Computed values

1. Ruddlesden–Popper Sr3Ti2O7 in I4/mmm, +1% biaxial strain in the (001) plane: PBE electron effective mass m* 0.64 m0
2. K3Cl2Br in P-3m1: SCAN electron effective mass m* 0.39 m0
3. defect chalcopyrite HgGa2S4, -1% uniaxial strain along [001]: SCAN electron effective mass m* 0.21 m0
4. orthorhombic BaSrTiPbO6 in Pmm2, +0.8% biaxial strain in the (001) plane: r2SCAN electron effective mass m* 0.48 m0
5. willemite-II Si3N4, -4.5% biaxial strain in the (110) plane: GFN1-xTB (tight binding) electron effective mass m* 0.71 m0 [experiment: Si3N4 (amorphous): electron mass 0.5 m_e (film, approximate value)]
6. SnGeSi4N8 in Pm, -3% biaxial strain in the (001) plane, other dimensions held: GFN1-xTB (tight binding) (remark: doubtful) electron effective mass m* 1.71 m0
7. orthorhombic Al3B3N5As in Amm2: rev-vdW-DF2 electron effective mass m* 0.40 m0
8. orthorhombic SnCdSSe in Pmm2: PW91 (remark: doubtful) electron effective mass m* 0.33 m0
9. trigonal ordered Sn0.2Si0.8C in P3m1, -1% uniaxial strain along [1-100]: optB88-vdW electron effective mass m* 0.37 m0
10. monoclinic HfGeSi2O8 in Pm, +3% biaxial strain in the (010) plane: PBE electron effective mass m* 0.52 m0
11. trirutile-type MgTa2O6, at 16 GPa: revPBE electron effective mass m* 1.34 m0
12. monoclinic BaPSe3 in P21/c, +1.6% uniaxial strain along [001], other dimensions held: PBE (remark: doubtful) electron effective mass m* 1.19 m0
13. monoclinic GeSi2N4 in Cc, -0.75% biaxial strain in the (001) plane: PBEsol electron effective mass m* 0.58 m0
14. B-Ta2O5: PBEsol electron effective mass m* 1.80 m0
15. monoclinic Y3In3AlGaN8 in Cm: r2SCAN+rVV10 electron effective mass m* 0.20 m0
16. monoclinic scandium aluminum oxide ScAl3O6 in Cm: TPSS (remark: doubtful) electron effective mass m* 1.07 m0
17. Ge7SeTe6 in R3: PBEsol (remark: doubtful: the gap is so narrow that the bands may be inverted) electron effective mass m* 0.13 m0
18. Ge2ZrTiO6 in P4mm: RPBE electron effective mass m* 0.44 m0
19. monoclinic ordered Ga0.5Al1.5BAs3 in Cm, -1.5% biaxial strain in the (001) plane, other dimensions held: PBE electron effective mass m* 0.24 m0
20. tetragonal ordered Ge0.1Si0.9 in I-4, on the lattice of SnSi9: PBE (remark: doubtful) electron effective mass m* 0.27 m0
21. GeSi2 in P-3m1, -1% biaxial strain in the (0001) plane: GFN1-xTB (tight binding) electron effective mass m* 0.33 m0
22. orthorhombic TiGeO4 in Pmmm: PW91 electron effective mass m* 0.47 m0
23. rutile TiO2 in P42/mnm, +2.25% shear strain between [100] and [001]: PBEsol (remark: doubtful) electron effective mass m* 0.82 m0 [experiment: unstrained TiO2 (anatase, I41/amd): electron mass 1 m_e (approximate)]
24. monoclinic niobium vanadium oxide NbVO5 in Cc, +1.5% uniaxial strain along [001]: PBE (remark: doubtful) electron effective mass m* 1.79 m0
25. orthorhombic ordered BaZr0.5Ti0.5O3 in Amm2: PBE+U electron effective mass m* 0.63 m0
26. orthorhombic tin tungsten oxide SnWO5 in Pmn21, -1.2% uniaxial strain along [001]: PBEsol electron effective mass m* 0.67 m0
27. cubic ordered Sn0.75Si0.25C in P-43m: PBEsol (remark: doubtful) electron effective mass m* 1.22 m0
28. rhombohedral magnesium zinc oxide MgZn5O6 in R3: PBEsol+D3(BJ) electron effective mass m* 0.19 m0
29. cubic ordered AlSb0.25As0.75 in P-43m, +1.5% uniaxial strain along [001]: PBEsol+D3(BJ) electron effective mass m* 0.16 m0
30. tetragonal cadmium aluminum gallium sulfide CdAlGaS4 in I-4, -1% biaxial strain in the (110) plane: PBEsol electron effective mass m* 0.24 m0
31. wurtzite SiC, -0.75% uniaxial strain along [11-20]: PBEsol electron effective mass m* 0.35 m0 [experiment: unstrained SiC (α, P63mc): electron mass 0.6 m_e (averaged effective mass)]
32. Zr2N2O in P1, -4.5% uniaxial strain along [001], other dimensions held: PBE (remark: doubtful) electron effective mass m* 0.90 m0